{"formula": "C1 Hf1 Zr1", "sg": "C2/m", "xc": "r²SCAN", "remark": "metallic, and in good metals electrons carry most of the heat", "Pugh's ratio B/G": 2.14, "longitudinal sound velocity [km/s]": 4.78, "S-wave velocity VS [km/s]": 2.57, "Debye-averaged speed of sound [km/s]": 2.87, "TD [K]": 333, "glass limit of κ_lat [W/(m K)]": 0.84}
{"formula": "Ta3VCr8", "sg": "P3m1", "xc": "r²SCAN", "remark": "metallic, and in good metals electrons carry most of the heat", "Pugh's ratio B/G": 3.01, "longitudinal sound velocity [km/s]": 5.93, "S-wave velocity VS [km/s]": 2.85, "Debye-averaged speed of sound [km/s]": 3.20, "TD [K]": 402, "glass limit of κ_lat [W/(m K)]": 1.1}
{"formula": "O5 Si1 Ti1 Zn1", "sg": "Cc", "xc": "r²SCAN", "Pugh's ratio B/G": 2.25, "longitudinal sound velocity [km/s]": 7.36, "S-wave velocity VS [km/s]": 3.89, "Debye-averaged speed of sound [km/s]": 4.34, "TD [K]": 569, "glass limit of κ_lat [W/(m K)]": 1.6}
{"formula": "B2 Ba2 O6 V1", "sg": "C2/m", "xc": "r²SCAN+U", "Pugh's ratio B/G": 3.04, "longitudinal sound velocity [km/s]": 5.10, "S-wave velocity VS [km/s]": 2.44, "Debye-averaged speed of sound [km/s]": 2.74, "TD [K]": 350, "glass limit of κ_lat [W/(m K)]": 1.0}
{"formula": "Ag4 In1 Y1", "sg": "F-43m", "xc": "r²SCAN", "remark": "metallic, and in good metals electrons carry most of the heat", "Pugh's ratio B/G": 2.29, "longitudinal sound velocity [km/s]": 4.07, "S-wave velocity VS [km/s]": 2.14, "Debye-averaged speed of sound [km/s]": 2.39, "TD [K]": 262, "glass limit of κ_lat [W/(m K)]": 0.63}
{"formula": "In1 Mg2 N4 Ta1", "sg": "I-42m", "xc": "r²SCAN", "Pugh's ratio B/G": 2.22, "longitudinal sound velocity [km/s]": 6.08, "S-wave velocity VS [km/s]": 3.22, "Debye-averaged speed of sound [km/s]": 3.60, "TD [K]": 448, "glass limit of κ_lat [W/(m K)]": 1.2}
{"formula": "Ni5 O24 P6 Te1", "sg": "R3", "xc": "r²SCAN+U", "Pugh's ratio B/G": 2.14, "longitudinal sound velocity [km/s]": 6.98, "S-wave velocity VS [km/s]": 3.75, "Debye-averaged speed of sound [km/s]": 4.18, "TD [K]": 546, "glass limit of κ_lat [W/(m K)]": 1.5}
{"formula": "Au4 In1 Sb2 Sn1", "sg": "I4/mmm", "xc": "r²SCAN", "remark": "metallic, and in good metals electrons carry most of the heat", "Pugh's ratio B/G": 5.97, "longitudinal sound velocity [km/s]": 3.01, "S-wave velocity VS [km/s]": 1.11, "Debye-averaged speed of sound [km/s]": 1.26, "TD [K]": 132, "glass limit of κ_lat [W/(m K)]": 0.36}
{"formula": "Ga1 Ir2 Y4", "sg": "R-3m", "xc": "r²SCAN", "remark": "metallic, and in good metals electrons carry most of the heat", "Pugh's ratio B/G": 3.09, "longitudinal sound velocity [km/s]": 4.05, "S-wave velocity VS [km/s]": 1.92, "Debye-averaged speed of sound [km/s]": 2.17, "TD [K]": 226, "glass limit of κ_lat [W/(m K)]": 0.54}
{"formula": "Al1 Au4 Si3 Y2", "sg": "P-4m2", "xc": "r²SCAN", "remark": "metallic, and in good metals electrons carry most of the heat", "Pugh's ratio B/G": 2.35, "longitudinal sound velocity [km/s]": 4.52, "S-wave velocity VS [km/s]": 2.35, "Debye-averaged speed of sound [km/s]": 2.63, "TD [K]": 296, "glass limit of κ_lat [W/(m K)]": 0.73}
{"formula": "In1 S3 Sc6", "sg": "P2_1/m", "xc": "r²SCAN", "remark": "metallic, and in good metals electrons carry most of the heat", "Pugh's ratio B/G": 2.24, "longitudinal sound velocity [km/s]": 5.61, "S-wave velocity VS [km/s]": 2.97, "Debye-averaged speed of sound [km/s]": 3.32, "TD [K]": 360, "glass limit of κ_lat [W/(m K)]": 0.85}
{"formula": "Nb1 Ru4 Ti5", "sg": "P4/mmm", "xc": "r²SCAN", "remark": "metallic, and in good metals electrons carry most of the heat", "Pugh's ratio B/G": 2.07, "longitudinal sound velocity [km/s]": 6.39, "S-wave velocity VS [km/s]": 3.47, "Debye-averaged speed of sound [km/s]": 3.87, "TD [K]": 467, "glass limit of κ_lat [W/(m K)]": 1.2}
{"formula": "C5 W1 Zr4", "sg": "R-3m", "xc": "r²SCAN", "remark": "metallic, and in good metals electrons carry most of the heat", "Pugh's ratio B/G": 1.40, "longitudinal sound velocity [km/s]": 7.88, "S-wave velocity VS [km/s]": 4.77, "Debye-averaged speed of sound [km/s]": 5.27, "TD [K]": 678, "glass limit of κ_lat [W/(m K)]": 1.8}
{"formula": "Fe1 P2 Ru1 Y1", "sg": "I-4m2", "xc": "r²SCAN", "remark": "metallic, and in good metals electrons carry most of the heat", "Pugh's ratio B/G": 1.48, "longitudinal sound velocity [km/s]": 6.64, "S-wave velocity VS [km/s]": 3.96, "Debye-averaged speed of sound [km/s]": 4.38, "TD [K]": 533, "glass limit of κ_lat [W/(m K)]": 1.3}
{"formula": "Zr3NiCu2", "sg": "Cmmm", "xc": "r²SCAN", "remark": "metallic, and in good metals electrons carry most of the heat", "Pugh's ratio B/G": 3.76, "longitudinal sound velocity [km/s]": 4.81, "S-wave velocity VS [km/s]": 2.13, "Debye-averaged speed of sound [km/s]": 2.40, "TD [K]": 278, "glass limit of κ_lat [W/(m K)]": 0.76}
{"formula": "Au1 Ca2 N1 Ru1", "sg": "P4/mmm", "xc": "r²SCAN", "remark": "metallic, and in good metals electrons carry most of the heat", "Pugh's ratio B/G": 2.02, "longitudinal sound velocity [km/s]": 4.63, "S-wave velocity VS [km/s]": 2.53, "Debye-averaged speed of sound [km/s]": 2.82, "TD [K]": 315, "glass limit of κ_lat [W/(m K)]": 0.76}
{"formula": "Au6 Sn1 Y1", "sg": "C2/m", "xc": "r²SCAN", "remark": "metallic, and in good metals electrons carry most of the heat", "Pugh's ratio B/G": 6.28, "longitudinal sound velocity [km/s]": 2.98, "S-wave velocity VS [km/s]": 1.08, "Debye-averaged speed of sound [km/s]": 1.22, "TD [K]": 136, "glass limit of κ_lat [W/(m K)]": 0.40}
{"formula": "Cl6 K1 Rb2 Rh1", "sg": "P-3m1", "xc": "r²SCAN+rVV10", "Pugh's ratio B/G": 1.52, "longitudinal sound velocity [km/s]": 2.80, "S-wave velocity VS [km/s]": 1.66, "Debye-averaged speed of sound [km/s]": 1.84, "TD [K]": 173, "glass limit of κ_lat [W/(m K)]": 0.34}
{"formula": "Cl4 Fe1 Mn1", "sg": "C2/m", "xc": "r²SCAN+U+rVV10", "Pugh's ratio B/G": 3.36, "longitudinal sound velocity [km/s]": 3.34, "S-wave velocity VS [km/s]": 1.54, "Debye-averaged speed of sound [km/s]": 1.73, "TD [K]": 184, "glass limit of κ_lat [W/(m K)]": 0.45}
{"formula": "Sc1 Ti2 Zn9", "sg": "R-3m", "xc": "r²SCAN", "remark": "metallic, and in good metals electrons carry most of the heat", "Pugh's ratio B/G": 1.53, "longitudinal sound velocity [km/s]": 5.48, "S-wave velocity VS [km/s]": 3.24, "Debye-averaged speed of sound [km/s]": 3.59, "TD [K]": 432, "glass limit of κ_lat [W/(m K)]": 1.1}
{"formula": "Co1 Fe3 La2 Si4", "sg": "P-4m2", "xc": "r²SCAN", "remark": "metallic, and in good metals electrons carry most of the heat", "Pugh's ratio B/G": 1.49, "longitudinal sound velocity [km/s]": 5.58, "S-wave velocity VS [km/s]": 3.32, "Debye-averaged speed of sound [km/s]": 3.68, "TD [K]": 427, "glass limit of κ_lat [W/(m K)]": 1.0}
{"formula": "Ba1 La2 O4", "sg": "Cmcm", "xc": "r²SCAN", "Pugh's ratio B/G": 2.80, "longitudinal sound velocity [km/s]": 4.86, "S-wave velocity VS [km/s]": 2.39, "Debye-averaged speed of sound [km/s]": 2.68, "TD [K]": 303, "glass limit of κ_lat [W/(m K)]": 0.77}
{"formula": "La3 Mg1 Zn4", "sg": "R-3m", "xc": "r²SCAN", "remark": "metallic, and in good metals electrons carry most of the heat", "Pugh's ratio B/G": 2.25, "longitudinal sound velocity [km/s]": 3.62, "S-wave velocity VS [km/s]": 1.91, "Debye-averaged speed of sound [km/s]": 2.14, "TD [K]": 219, "glass limit of κ_lat [W/(m K)]": 0.49}
{"formula": "Bi2 Pt1 Zr6", "sg": "P-62m", "xc": "r²SCAN", "remark": "metallic, and in good metals electrons carry most of the heat", "Pugh's ratio B/G": 1.99, "longitudinal sound velocity [km/s]": 4.55, "S-wave velocity VS [km/s]": 2.50, "Debye-averaged speed of sound [km/s]": 2.79, "TD [K]": 293, "glass limit of κ_lat [W/(m K)]": 0.66}
{"formula": "VP", "sg": "I41md", "xc": "r²SCAN", "remark": "metallic, and in good metals electrons carry most of the heat", "Pugh's ratio B/G": 1.57, "longitudinal sound velocity [km/s]": 8.19, "S-wave velocity VS [km/s]": 4.81, "Debye-averaged speed of sound [km/s]": 5.33, "TD [K]": 672, "glass limit of κ_lat [W/(m K)]": 1.8}
{"formula": "Ru2 Ta6 Ti1", "sg": "C2/m", "xc": "r²SCAN", "remark": "metallic, and in good metals electrons carry most of the heat", "Pugh's ratio B/G": 2.46, "longitudinal sound velocity [km/s]": 4.80, "S-wave velocity VS [km/s]": 2.47, "Debye-averaged speed of sound [km/s]": 2.76, "TD [K]": 321, "glass limit of κ_lat [W/(m K)]": 0.83}
{"formula": "C13H13AgN4O3S", "sg": "P-1", "xc": "r²SCAN+rVV10", "Pugh's ratio B/G": 3.00, "longitudinal sound velocity [km/s]": 3.57, "S-wave velocity VS [km/s]": 1.71, "Debye-averaged speed of sound [km/s]": 1.93, "TD [K]": 268, "glass limit of κ_lat [W/(m K)]": 0.85}
{"formula": "Al1 Mg1 Nb1 Ru1", "sg": "F-43m", "xc": "r²SCAN", "Pugh's ratio B/G": 2.20, "longitudinal sound velocity [km/s]": 6.33, "S-wave velocity VS [km/s]": 3.37, "Debye-averaged speed of sound [km/s]": 3.77, "TD [K]": 450, "glass limit of κ_lat [W/(m K)]": 1.2}
{"formula": "B1 La2 Pt6 Sn1", "sg": "R-3m", "xc": "r²SCAN", "remark": "metallic, and in good metals electrons carry most of the heat", "Pugh's ratio B/G": 2.79, "longitudinal sound velocity [km/s]": 3.87, "S-wave velocity VS [km/s]": 1.91, "Debye-averaged speed of sound [km/s]": 2.14, "TD [K]": 237, "glass limit of κ_lat [W/(m K)]": 0.59}
{"formula": "Zr2Cr3Si", "sg": "Cmcm", "xc": "r²SCAN", "remark": "metallic, and in good metals electrons carry most of the heat", "Pugh's ratio B/G": 1.46, "longitudinal sound velocity [km/s]": 5.69, "S-wave velocity VS [km/s]": 3.40, "Debye-averaged speed of sound [km/s]": 3.77, "TD [K]": 442, "glass limit of κ_lat [W/(m K)]": 1.1}
{"formula": "G-phase Zr6Co7Al16", "xc": "r²SCAN", "remark": "metallic, and in good metals electrons carry most of the heat", "Pugh's ratio B/G": 1.38, "longitudinal sound velocity [km/s]": 7.12, "S-wave velocity VS [km/s]": 4.33, "Debye-averaged speed of sound [km/s]": 4.78, "TD [K]": 578, "glass limit of κ_lat [W/(m K)]": 1.4}
{"formula": "B1 Ba1 Ga1 Ir2", "sg": "I4mm", "xc": "r²SCAN", "remark": "metallic, and in good metals electrons carry most of the heat", "Pugh's ratio B/G": 1.65, "longitudinal sound velocity [km/s]": 3.85, "S-wave velocity VS [km/s]": 2.23, "Debye-averaged speed of sound [km/s]": 2.48, "TD [K]": 272, "glass limit of κ_lat [W/(m K)]": 0.63}